{"formula": "a-Al2O3 with OH coverage of 7.2 nm⁻²", "case": "surface O atom (bonded to H, and to Si of the adsorbate; donating an H bond to O; 1.1 Å below the adsorbate-free surface's top heavy atom) beside reacted SiHCl3 (split into Cl2H2OSi (with OH from the slab, with no bond to the surface) and Cl (on Al)), coverage 0.90 per nm²", "xc": "r2SCAN ΔSCF on r2SCAN+rVV10 geometries", "remark": "its lab check passed, but had no case like this; one small patch, and a learned potential made the glass; the surface is metastable, as it has a lower form; other products may be lower", "O 1s BE (vs. E_vac of the adsorbate-free surface, one-point calibration to experiment) [eV]": 537.68, "O 1s chemical shift referenced to the substrate's own O 1s line [eV]": 1.65, "initial-state contribution to the O 1s core-level shift relative to the substrate peak [eV]": 1.11, "screening component of the substrate-referenced oxygen 1s binding-energy shift [eV]": 0.54}
{"formula": "gas-phase reaction SiH3(NiPr2) + NH3 → SiH2(NH2)(NiPr2) + H2", "xc": "ωB97M-V//PBE0-D3(BJ)", "remark": "not checked against measurements; the barrier from the reactants' complex may be much higher", "single-step enthalpy of the transition state relative to separated reactants at 298 K [kJ/mol]": 151.9, "ΔG‡ (298 K, 1 bar), one step, relative to separated reactants [kJ/mol]": 201, "ΔG‡ (500 K, 1 bar), one step, relative to separated reactants [kJ/mol]": 235, "ΔG‡ (700 K, 1 bar), one step, relative to separated reactants [kJ/mol]": 268}
{"formula": "β-gallia", "case": "chlorine-beryllium pair (ClO–BeGa), charge 0, at a 4-fold site of Ga and a 3-fold site of O, Cs symmetry, local vibrational mode: the highest of 2", "xc": "RPBE at r2SCAN's lattice", "remark": "its lab check passed, but had no case like this", "harmonic wavenumber ν̃ [1/cm]": 884}
{"formula": "stack of amorphous SiO2 on monolayer MoS2", "case": "interface 1", "xc": "HISS", "remark": "one small model of the interface; the same calculation in HSE06 missed its lab check", "valence band offset (VBM of monolayer MoS2 less that of amorphous SiO2) [eV]": 3.33, "conduction band offset (CBM of amorphous SiO2 less that of monolayer MoS2) [eV]": 3.07}
{"formula": "reaction N(CH3)2* + HI* → HN(CH3)2* + I* on W(110)", "xc": "r2SCAN+rVV10//rev-vdW-DF2", "remark": "the same calculation in rev-vdW-DF2 missed its lab check", "transition-state energy relative to the separately adsorbed reactants [eV]": 0.53}
{"formula": "first transition state in the aqueous cleavage of the Ge-Ge bond of Ge(GeH3)(OH)2-GeH3 (a cluster model of germanium) by H2F3⁻", "case": "3 further explicit waters, etchant at 1 mol/L, associative path; at this point: Ge-F forms", "xc": "ωB97M-V/SMD//B3LYP-D4", "Ge-Ge WBO (bond to leaving group)": 0.94, "IAO net charge q(Ge) of the central atom [e]": 0.92, "IAO atomic charge on the departing Ge atom [e]": 0.28, "Ge-F WBO (bond being formed)": 0.10}
{"formula": "β-tungsten diphosphide", "xc": "RPBE//rev-vdW-DF2", "remark": "not checked against measurements", "formation enthalpy at 298 K including harmonic vibrational contributions, with solid W and black phosphorus as reference states [eV atom⁻¹]": -0.370}
{"formula": "gaseous SiF3(OSiMe3)⁺", "case": "doublet, cation of: trifluoro(trimethylsiloxy)silane", "xc": "ωB97X-D3(BJ)", "shortest centre–ligand Si–F bond distance [angstrom]": 1.561, "largest Si–F separation between centre and ligand [angstrom]": 1.575, "Si–O distance (center to ligand) [angstrom]": 1.632, "smallest F-Si-F angle (at the central atom) [degrees]": 110, "largest F-Si-F angle (at the central atom) [degrees]": 112, "smallest F-Si-O angle (at the central atom) [degrees]": 106}
{"formula": "nitrided SiO2 film on the polar 4H-SiC surfaces", "case": "Si atom (bonded to 1 H at 1.77 Å and 4 C at 1.90 to 1.94 Å; bonded to the added H; 6.5 Å into the 4H-SiC from the interface at the C face (000-1) of 4H-SiC) at interstitial H (charge -1; 7.1 Å into the 4H-SiC from the interface at the C face (000-1) of 4H-SiC) in a stack", "xc": "r2SCAN ΔSCF on HSE06 geometries", "remark": "atoms' shifts narrowly missed their lab check; one small model of the interface; the frozen core made Si's shifts 12% too large in test molecules", "Si 2p XPS peak shift toward higher binding energy relative to the mean line inside defect-free 4H-SiC [eV]": -0.51}
{"formula": "a-InGaZnO (In:Ga:Zn = 10:1:1)", "case": "O atom (neighbours In at 2.07 Å (which has 6 O), In at 2.12 Å (6 O), In at 2.21 Å (6 O), Zn at 2.30 Å (5 O)), defect-free, quenched sample 3, 1 eV broadening, energy scale calibrated to ZnO's measured peak", "xc": "LAK with a full core hole on r2SCAN geometries", "remark": "such values missed their lab check; a learned potential made the glass", "X-ray absorption onset E_onset at the O K edge (0.25 Mb criterion) [eV]": 531.23, "O K-edge XAS centroid (528–548 eV) [eV]": 538.28, "1st peak energy in O K-XANES (of 2 peaks) [eV]": 532.8, "energy of the 2nd of 2 peaks in the O K-edge XANES [eV]": 539.9}
{"formula": "monoclinic ZrO2", "sg": "P21/c", "case": "Pd on Zr's site, in its lowest form at each charge", "xc": "DFT (r2SCAN)", "remark": "the supercell may bias an open shell's anisotropy; not checked against measurements", "dE_f/dε_∥ ((001) biaxial strain, tension positive, charge state -1, EF = E_VBM) [meV/%]": -40, "rate of change of formation energy with axial tensile strain, stress applied along [100] only, charge -1, electron chemical potential at the valence band maximum [meV/%]": -68}
{"formula": "amorphous gallium-zinc oxide (1:1 Ga:Zn)", "case": "O atom (bonded to 1 Ga and 2 Zn; to 1 Ga and 3 Zn without the defect; 2.76 Å from the defect) at interstitial H (charge -1; as a hydroxyl; nearest metals Ga at 2.5 Å, Ga at 2.5 Å, Zn at 2.5 Å, Zn at 2.6 Å and Zn at 2.8 Å)", "xc": "HSE06 on r2SCAN geometries", "remark": "such values missed their lab check; a learned potential made the glass; metals trap two of the electrons, and in HSE06 such forms are almost never as stable as charge +1", "¹⁷O C_Q [MHz]": 5.12}
{"formula": "pristine NiAl (110) facet", "case": "Cl atom (bonded to Mo, and to Al of the surface; Cl-Mo 2.46 Å, Cl-surface Al 2.31 Å; one of 2 alike) of intact adsorbed MoOCl4, coverage 1.08 per nm²", "xc": "r2SCAN+rVV10", "remark": "may be in another magnetic state; at best metastable, as a reacted form is lower", "height above the topmost non-hydrogen atom of the adsorbate-free surface [angstrom]": 2.4}
{"formula": "amorphous In-Ga-Zn oxide (In:Ga:Zn = 4:1:1)", "case": "Ga atom (bonded to 4 O; to 5 O without the defect; 2.18 Å from the defect) at an O vacancy holding one H (charge +1; as H on metal; the missing O was bonded to 3 In and 1 Ga; nearest metals In at 2.1 Å, Ga at 2.2 Å, In at 2.3 Å, In at 2.7 Å and Zn at 3.0 Å)", "xc": "DFT (r2SCAN)", "remark": "such values missed their lab check; a learned potential made the glass", "C_Q (e²qQ/h) of ⁷¹Ga [MHz]": 33.4, "EFG tensor asymmetry": 0.06}
{"formula": "F⁻-induced Si–N bond scission in Si(NH2)3-NHSiF3 (a cluster representing silicon nitride) in water", "case": "3 further explicit waters, etchant at 1 mol/L, associative path", "xc": "LC-ωPBE-D3(BJ)/SMD//B3LYP-D4", "remark": "this method missed its lab check; ωB97M-V's Si-N barriers are far below those from measured etch rates", "Δ‡G at 25 °C (greatest increase from the reactants or any preceding local minimum) [kJ/mol]": 91.5, "decadic logarithm of the Eyring–Polanyi rate per bond in s⁻¹ at 25 °C with etchant at 1 mol dm⁻³": -3.2}
{"formula": "clean Cu(111)", "case": "reaction MoCl5 → MoCl5* (between the inhibitors) at a full inhibitor layer of butanethiol (bound by BuSH → C4H9S* + ½ H2; 6.1 per nm²), less one molecule per cell,, 1.48 nm² cell, gas at 10 Pa", "xc": "transition-state theory on r2SCAN+rVV10", "remark": "not checked against measurements; each molecule is taken to wait as the bound ion; from a constrained structure, not a true saddle; the adsorbed precursor is ionized, so this holds only at about one per cell; the product can fall back, so it assumes a further step that takes 1 s; the top may be a constrained point on the way into the layer; with estimated vibrations", "common logarithm of the net per-site reaction rate in s⁻¹ at 250 °C, competition from other reactions ignored": 1.6, "common logarithm of the net per-site reaction rate in s⁻¹ at 400 °C, competition from other reactions ignored": 0.4, "common logarithm of the net per-site reaction rate in s⁻¹ at 550 °C, competition from other reactions ignored": -2.0}